First-principles data

crystal; space group; system; method; remark; result
tetragonal RbCsBr2F2(100) slab; I4mm; 4.2 Å thick film; r²SCAN+D3(BJ); -; surface energy γ 0.28 J/m2
rhombohedral cesium rubidium copper antimonide Cs2Rb3CuSb2; R3m; -; SevenNet-0 (machine-learned potential); -; "isotropic shear modulus μ (Hill approximation) 7.25 GPa; E_Hill 19.00 GPa; max. Γ phonon freq. (computed cell) 231.2 cm⁻¹; mixing enthalpy with respect to R-3m Cs5CuSb2 and R-3m Rb5CuSb2 -10.42 meV atom⁻¹; Poisson's ratio νH in the Hill approximation 0.311; speed of sound (longitudinal, polycrystalline) 2.550 km s⁻¹"
tetragonal potassium sodium chromium oxide KNa2CrO4(100) slab; I-42m; 5.7 Å thick film; r²SCAN+rVV10; -; ionization potential (IP) 3.72 eV
rhombohedral AlGa7P2As6; R3m; Fe-on-Ga substitution (site 6 of 7), site fraction 1/21; DFT (r2SCAN); -; "net spin magnetization integrated over the cell 5 μB; maximum site-projected spin moment 3.601 μB"
tetragonal uranium oxysulphide (UOS); P4/nmm; (100) slab, 3.7 Å thick film; DFT (r2SCAN); -; maximum site-projected spin moment 1.697 μB
tetragonal La5PSe4(100) slab; I4/mmm; 8.5 Å thick film; DFT (r2SCAN); -; electron work function 2.35 eV
WRh3; P63/mmc; (10-11) surface, 15.9 Å film; hybrid DFT (HSE06); -; computed bandgap energy 0.00 eV
triclinic Zn7MgSe2Te6; P1; neutral Se antisite on the Te site (site 5 of 6), 32-site supercell, all Δμ = 0 relative to the elemental phases; DFT (r2SCAN); -; energy of formation -0.72 eV
monoclinic Mn-Ru-Rh-Ga compound Mn2Ru5RhGa4; Cm; -; DFT (r2SCAN); not the ground state; ΔEf -0.39 eV per atom
cubic potassium strontium rhodium hydride KSrRhH6; F-43m; -; HISS; -; average electron effective mass 0.58 mₑ
trigonal iridium mercury oxide Ir2HgO6; P-31m; neutral missing Ir atom, 27-atom simulation cell; DFT (PBEsol); -; "D(E) averaged from about 0.4 eV below to about 0.4 eV above EF 0.636 states/eV per atom; maximum site-projected spin moment 0.001 μB"
cubic barium tin oxide; -; Gd-on-Ba substitution, x_Gd = 25%; DFT (PBEsol); doubtful: the result may have an error that comes from the set-up or the analysis; mean dopant–neighbour distance over the 12 closest atoms 2.774 angstrom
ThSi2-type yttrium disilicide; I41/amd; Ag-on-Si substitution, x_Ag = 5%; r²SCAN-L; -; D(E) averaged from about 0.4 eV below to about 0.4 eV above EF 0.411 states/eV per atom
Sc2Te3; P21/m; (010) surface, 4.1 Å film; DFT-LDA; -; computed direct gap Eg,dir 1.314 eV
InSb5Se4Te5; -; neutral In antisite on the Te site (site 3 of 5) in a sheet, 30-atom simulation cell; MS1; doubtful; electron work function 4.17 eV
Ni-Sn compound Ni2Sn3; -; (0001)-oriented film, about 11 Å thick, with cobalt in place of the outermost nickel; SOGGA; -; electron work function 3.96 eV